Calculations on TiV2O7 [Pa-3] with HSE06 yield a formation energy from the elements of -2.65 eV per atom.
With r²SCAN, we obtain for CaMgAsF [P4/nmm] a formation energy from the elements of -2.22 eV per atom.
Calculations on RuAs (ruthenium monoarsenide) [Pnma] with r²SCAN yield a formation energy from the elements of -0.31 eV per atom.
With r²SCAN, we obtain for Ag2CuSbS4 [I-42m] a formation energy from the elements of -0.20 eV per atom.
With r²SCAN, we obtain for AgAsF6 [Fm-3m] a formation energy from the elements of -2.05 eV per atom.
In the lab, ThSi (Pnma) shows a formation enthalpy of -126 kJ/mol (298 K). Calculations on FeB-type thorium monosilicide with r²SCAN yield a formation energy from the elements of -0.72 eV per atom.
Calculations on La3CoCu [P-1] with r²SCAN yield a formation energy from the elements of -0.04 eV per atom.
With r²SCAN, we obtain for MgNi2Si2 [Cmcm] a formation energy from the elements of -0.40 eV per atom.
Calculations on RuPS [P213] with r2SCAN+rVV10 yield a formation energy from the elements of -0.48 eV per atom.
Calculations on YZr2N3 [P-3m1] with r²SCAN yield a formation energy from the elements of -1.96 eV per atom.
With r²SCAN, we obtain for Ag2HgSiSe4 [I-42m] a formation energy from the elements of -0.32 eV per atom.
With r²SCAN, we obtain for LiMgPdSn-type MnFeCoGe a formation energy from the elements of -0.08 eV per atom.
With r²SCAN, we obtain for Mg4TeSe2S [I-42m] a formation energy from the elements of -1.39 eV per atom.
Experimentally, HgWO4 (C2/c) has a formation enthalpy of -937 kJ/mol, or -1.62 eV/atom (298 K). With r2SCAN+U, we obtain for HgWO4 (mercury(II) tungstate) [C2/c] a formation energy from the elements of -1.65 eV per atom.
With r2SCAN+U, we obtain for V3Si2O8 [Pc] a formation energy from the elements of -2.73 eV per atom.
Calculations on Ba2AlSbS5 [Pnma] with r2SCAN+rVV10 yield a formation energy from the elements of -1.66 eV per atom.
Calculations on Pd5Au2Sn [I4/mmm] with r²SCAN yield a formation energy from the elements of -0.32 eV per atom.
With r²SCAN, we obtain for Sc3AlO6 [R-3] a formation energy from the elements of -3.72 eV per atom.
With r²SCAN, we obtain for Mg2Fe2O5 [Cmcm] a formation energy from the elements of -2.19 eV per atom.
With r²SCAN, we obtain for Rb2HfF6 (rubidium hexafluorohafnate(IV)) [P-3m1] a formation energy from the elements of -3.70 eV per atom.
With r²SCAN, we obtain for Ti3ON3 [Cmcm] a formation energy from the elements of -1.99 eV per atom.
Calculations on Na2PtS2 [Cmc21] with HSE06+D3 yield a formation energy from the elements of -1.04 eV per atom.
With r²SCAN, we obtain for YMoC2 [Pnma] a formation energy from the elements of -0.36 eV per atom.
With r2SCAN+rVV10, we obtain for YBi2Cu2O4Se2 [I4/mmm] a formation energy from the elements of -1.58 eV per atom.